DFT results

r2SCAN+rVV10 run on AuSbS3 in P21/c finished: volume = 26.0 Å³ per atom
r²SCAN run on hexagonal LaMg6Zn4 in P-6m2 finished: resistivity times mean free path along worst axis = 25.5 ×10⁻¹⁶ Ω m²
r2SCAN+U run on tetragonal SnGeVO6 in P42nm finished: electron mass (in the ab plane) = 2.9 m_e, electron mass (along c) = 24 m_e
r²SCAN run on hexagonal YbNb3O6 in P6322 finished: magnetic moment = 0.00 μB per atom
r²SCAN run on tetragonal Pd3Cu in I4/mmm finished: nearest neighbours (Pd–Cu) = 2.70 Å, nearest neighbours (Pd–Pd) = 2.70 Å
r²SCAN run on monoclinic Nb2FeRuSb2 in Pm finished: volume = 18.4 Å³ per atom
r²SCAN run on hexagonal Lu5Ga3 in P63/mcm finished: resistivity times mean free path along worst axis = 27.8 ×10⁻¹⁶ Ω m²
r2SCAN+rVV10 run on RbThS2F in P21/m finished: electrons per atom (filled shells, Rb 4p) = 6.0, band centre from the valence band top (filled shells, Rb 4p) = -9.19 eV, electrons per atom (filled shells, Th 6d) = 2.0, band centre from the valence band top (filled shells, Th 6d) = -2.86 eV, electrons per atom (filled shells, Th 5f) = 0.6, band centre from the valence band top (filled shells, Th 5f) = -1.17 eV
r²SCAN run on monoclinic FeRh2Ir in Cm finished: formation energy = -0.10 eV per atom
r²SCAN run on La2TiP2N6 in R-3m finished: electron mass (in the ab plane) = 0.94 m_e, electron mass (along c) = 2.9 m_e
r²SCAN run on orthorhombic Au2Zn2Ga in Pmmn finished: width of hyperbolic range = 0.00 eV, mean interband ε2 from 800 to 2500 nm = 40
r²SCAN run on VPd2Pt5 in Pbam finished: states at the Fermi level = 0.96 per eV per atom
r²SCAN run on cubic VOs in Pm-3m finished: colour CIELAB (L*) = 80, colour CIELAB (a*) = -4, colour CIELAB (b*) = 2, colour CIELAB (C*) = 5
r²SCAN run on orthorhombic Sc2Cu2Ga in Immm finished: mean Bader basin volume (Sc) = 12.2 Å³, mean Bader basin volume (Cu) = 19.2 Å³, mean Bader basin volume (Ga) = 21.4 Å³
r²SCAN run on Na4IrO5 in I4 finished: electron effective mass = 0.86 electron masses
r2SCAN shifted to the HSE06 gap run on SrCdPF in P4/nmm finished: refractive index at long wavelengths = 2.65, electronic permittivity = 7.01, refractive index at 589 nm = 3.05, birefringence at long wavelengths = 0.156, birefringence at 589 nm = 0.405, onset of direct absorption at 1 per μm = 2.05 eV